Simulation summary

r2SCAN run on Mg14 Sc1 Y1 in P4/mmm finished: colour parameter L* = 89, color coordinate a* = 2, CIELAB b* = 3, colour coordinate C* (CIELAB) = 4
r2SCAN run on Fe4 Hf3 Ta1 in P4/mmm (remark: metallic, and in good metals electrons carry most of the heat) finished: ratio of bulk to shear moduli (K/G) = 2.11, compressional wave velocity = 4.65 km s⁻¹, transverse sound velocity = 2.50 km s⁻¹, average acoustic velocity = 2.80 km s⁻¹, Debye temperature θD = 336 K, amorphous limit of the lattice thermal conductivity = 0.88 W/mK
r2SCAN+rVV10 run on C24H24MnN6O4 in P-1 finished: effective mass of electrons = 4.60 m0
r2SCAN run on Pt1 Zn2 Zr1 in F-43m finished: avg. Bader charge (Zr) = 1.61 e, avg. Bader charge (Pt) = -1.68 e, avg. Bader charge (Zn) = 0.03 e
r2SCAN run on Y5Ru4Sn in P4/mmm finished: n(Sn 5p) per atom summed over filled states = 2.8, tin 5p band centre (filled states only, Fermi level at zero) = -2.52 eV
r2SCAN run on Ga3 Mg3 Zr2 in Pmmm finished: modulus of rigidity = 61.0 GPa, elastic modulus = 147 GPa, Poisson ratio = 0.21, density ρ = 5.18 g/cc, bulk modulus = 83.1 GPa, elastic anisotropy index Aᵁ = 0.19
r2SCAN+U+rVV10 run on Cl6 K1 Ti1 V1 in C2/c finished: heat of formation = -1.9 eV atom⁻¹
r2SCAN run on Ni1 Se4 Zr2 in Cm finished: avg. Bader charge (Ni) = 0.16 e, avg. Bader charge (Zr) = 1.92 e, avg. Bader charge (Se) = -1.00 e